{"formula": "rhombohedral InAu4Sc2Mg", "sg": "R-3m, no. 166", "case": "(11-20) slab, film thickness 11.7 Å", "xc": "r²SCAN+SOC", "remark": "doubtful: it includes the strain energy of another functional's geometry", "surface energy [J/m²]": 1.1}
{"formula": "rhombohedral AlTi2N", "sg": "R3m, no. 160", "case": "vanadium on the Ti site (site 2 of 2), substitution level 1/14", "xc": "HSE06", "density of states within about 0.4 eV of the Fermi level [states/eV per atom]": 0.319}
{"formula": "CuSe2", "sg": "P63/mmc", "xc": "r2SCAN", "density of states within about 0.2 eV of the Fermi level [states/eV per atom]": 0.504}
{"formula": "orthorhombic Zn5FeSc6", "sg": "Immm, no. 71", "case": "(001) slab, film thickness 13.7 Å", "xc": "HSE06", "density of states within about 0.2 eV of the Fermi level [states/eV per atom]": 0.530}